| Formula | Case | Method | Remark | Maxwellian electron-impact ionization rate coefficient at T_e = 2 eV [m³/s] | Maxwellian electron-impact ionization rate coefficient at T_e = 3 eV [m³/s] | Maxwellian electron-impact ionization rate coefficient at T_e = 5 eV [m³/s] | Maxwellian electron-impact ionization rate coefficient at T_e = 10 eV [m³/s] |
|---|---|---|---|---|---|---|---|
| gaseous BMe2(AsH3) | name: (arsine)dimethylboron | binary-encounter-Bethe (BEB) theory on G0W0 levels//ωB97X-D3(BJ) | not checked against measurements | 1.5e-15 | 6.7e-15 | 3e-14 | 1.3e-13 |
| gaseous BMe(OtBu) | name: (tert-butoxo)(methyl)boron | binary-encounter-Bethe (BEB) theory on G0W0 levels//ωB97X-D3(BJ) | not checked against measurements | 5.6e-16 | 3.7e-15 | 2.3e-14 | 1.2e-13 |
| gaseous NHBr | name: bromohydridonitrogen | binary-encounter-Bethe (BEB) theory on G0W0 levels//ωB97X-D3(BJ) | not checked against measurements | 1.5e-16 | 1.3e-15 | 8.8e-15 | 4.5e-14 |
| gaseous BMe2(OCH2CF3) | name: dimethyl(2,2,2-trifluoroethoxy)borane | binary-encounter-Bethe (BEB) theory on G0W0 levels//ωB97X-D3(BJ) | not checked against measurements | 1.3e-16 | 1.5e-15 | 1.4e-14 | 8.9e-14 |
| gaseous Hf(NHMe)(OMe)3 | name: trimethoxo(methylamido)hafnium | binary-encounter-Bethe (BEB) theory on G0W0 levels//ωB97X-D3(BJ) | not checked against measurements | 7.2e-16 | 5.4e-15 | 3.4e-14 | 1.7e-13 |
| gaseous PtMe2(cod) | name: (1,5-cyclooctadiene)dimethylplatinum | binary-encounter-Bethe (BEB) theory on G0W0 levels//ωB97X-D3(BJ) | not checked against measurements | 1.6e-15 | 1e-14 | 5.9e-14 | 2.8e-13 |
| gaseous Mo(EtCp)2H2 | name: bis(ethylcyclopentadienyl)dihydridomolybdenum | binary-encounter-Bethe (BEB) theory on G0W0 levels//ωB97X-D3(BJ) | not checked against measurements | 2.9e-15 | 1.6e-14 | 8e-14 | 3.5e-13 |
| gaseous Al(MeCp)Me2 | name: dimethyl(methylcyclopentadienyl)aluminium | binary-encounter-Bethe (BEB) theory on G0W0 levels//ωB97X-D3(BJ) | not checked against measurements | 9.2e-16 | 6.4e-15 | 3.8e-14 | 1.8e-13 |
| gaseous WClBr | name: bromochlorotungsten | binary-encounter-Bethe (BEB) theory on G0W0 levels//ωB97X-D3(BJ) | not checked against measurements; a ground state's spin is unsure | 6.6e-16 | 4.7e-15 | 2.6e-14 | 1.2e-13 |
| gaseous BMe2(OtBu) | name: (tert-butoxy)dimethylborane | binary-encounter-Bethe (BEB) theory on G0W0 levels//ωB97X-D3(BJ) | not checked against measurements | 3e-16 | 3.1e-15 | 2.4e-14 | 1.4e-13 |
| gaseous InMe2(SiCl3) | name: dimethyl(trichlorosilyl)indium | binary-encounter-Bethe (BEB) theory on G0W0 levels//ωB97X-D3(BJ) | not checked against measurements | 6.1e-16 | 5.1e-15 | 3.4e-14 | 1.7e-13 |
| gaseous SiF2(OH) | name: difluoro(hydroxo)silicon | binary-encounter-Bethe (BEB) theory on G0W0 levels//ωB97X-D3(BJ) | not checked against measurements | 7.1e-17 | 6.6e-16 | 5.2e-15 | 3.4e-14 |